{"formula": "ordered HfS₁.₅Se₀.₅", "sg": "#8", "case": "sheet, 3 layers", "xc": "r2SCAN+D3(BJ)", "cleavage energy [J/m²]": 0.3}
{"formula": "Ga10AlSbP12", "sg": "P1", "xc": "PBEsol", "mean distance from Sb to its 4 nearest neighbours [Å]": 2.650}
{"formula": "boron nitride", "sg": "#42", "case": "sheet, 1 layer", "xc": "r2SCAN", "electron affinity [eV]": 0.8, "experiment": "BN (cubic, F-43m): electron affinity = -0.3 eV"}
{"formula": "WMoP₃As", "sg": "#8", "case": "V(W)⁰ center, 36-atom cell, from the pure elements", "xc": "PBE", "formation energy [eV]": 1.9}
{"formula": "Li2PNO6", "sg": "R32", "case": "Mn substituting for Li, 1 in 8", "xc": "PBE", "lattice constant a [Å]": 4.936, "lattice constant c [Å]": 15.66, "mean distance from the doped site to its 6 nearest neighbours [Å]": 2.201, "change in volume per atom [%]": 0.004}
{"formula": "silica", "sg": "#1", "case": "Al(Si) center (site 2 of 4), 1 in 8", "xc": "PBE", "remark": "doubtful: it includes the strain energy of another functional's geometry", "substitution energy [eV]": 2.1}
{"formula": "GeSi3", "sg": "R3m", "case": "Al substituting for Ge, 1 in 7", "xc": "PET-OMAD-S (machine-learned potential)", "substitution energy [eV]": 0.6}
{"formula": "BAlP₂(112̄0) surface", "sg": "#160", "case": "5.3 Å film", "xc": "PBE+D3", "remark": "doubtful: it includes the strain energy of another functional's geometry", "surface energy [J/m²]": 0.9}
{"formula": "Sb2S3", "sg": "C2/m", "case": "sheet, 3 layers", "xc": "RPBE+D3", "remark": "doubtful", "electron affinity [eV]": 4.6}
{"formula": "ordered Hf₀.₅Ti₀.₅Si(010) surface", "sg": "#26", "case": "15.4 Å film", "xc": "PET-MAD-S 1.6 (machine-learned potential)", "surface energy [J/m²]": 2.5}
{"formula": "SrPd₂Ge₂", "sg": "#69", "xc": "vdW-DF-cx", "density of states within about 0.4 eV of the Fermi level [states/eV per atom]": 0.530}
{"formula": "Na2BiSbO4", "sg": "C2", "case": "(100) surface, 8.8 Å film", "xc": "PBE+D3", "ionization energy [eV]": 5.5}
{"formula": "trigonal BaSi2", "sg": "P-3m1", "xc": "RPBE", "remark": "doubtful: it includes the strain energy of another functional's geometry", "formation energy [eV per atom]": -0.3, "experiment": "BaSi2 (Pnma): formation enthalpy = -36.6 kcal/mol (298 K)"}
{"formula": "rhombohedral antimony", "sg": "#166", "xc": "PBE", "remark": "doubtful", "density of states within about 0.2 eV of the Fermi level [states/eV per atom]": 0.085}
{"formula": "Ga4P3N", "sg": "Amm2", "case": "neutral N vacancy, 32-atom cell, from the pure elements", "xc": "PBE", "remark": "doubtful: it includes the strain energy of another functional's geometry", "formation energy [eV]": 2.2}
{"formula": "NbSTe", "sg": "R3m", "xc": "PBE+D3(BJ)", "density of states within about 0.2 eV of the Fermi level [states/eV per atom]": 0.825, "mean Fermi velocity [10⁵ m/s]": 3.296}
{"formula": "ZrSiC2", "sg": "P3m1", "case": "neutral C vacancy (site 3 of 6), 36-atom cell, from the pure elements", "xc": "SevenNet-0+D3(BJ) (machine-learned potential)", "formation energy [eV]": 0.9}
{"formula": "A15 Ti3Ir", "sg": "Pm-3n", "xc": "PBEsol", "lattice constant a [Å]": 4.951, "experiment": "a = 5.009 Å (A15)"}
{"formula": "Y₃Au₂(100) surface", "sg": "#127", "case": "12.1 Å film", "xc": "PBEsol", "surface energy [J/m²]": 1.3}
{"formula": "ferroelectric sodium nitrite(110) surface", "case": "6.1 Å film", "xc": "PBE", "ionization energy [eV]": 5.8}
{"formula": "Mg₅Pb", "sg": "#189", "xc": "optB88-vdW", "density of states within about 0.4 eV of the Fermi level [states/eV per atom]": 0.414}
{"formula": "B2 AlCo", "xc": "PBEsol", "lattice constant a [Å]": 2.822, "density [g/cm³]": 6.349, "mean distance to the nearest neighbour [Å]": 2.444, "mean distance from Al to its 8 nearest neighbours [Å]": 2.444, "experiment": "a = 2.85 Å (CsCl type), density = 6.14 g/cm³ (B2, from lattice parameters)"}
{"formula": "HfSn2", "sg": "P6222", "case": "(0001) surface, 10.1 Å film", "xc": "PBEsol", "surface energy [J/m²]": 1.4}
{"formula": "ordered Si₀.₈₇₅Ge₀.₁₂₅", "sg": "#146", "xc": "Tersoff (force field)", "volume [Å³ per atom]": 19}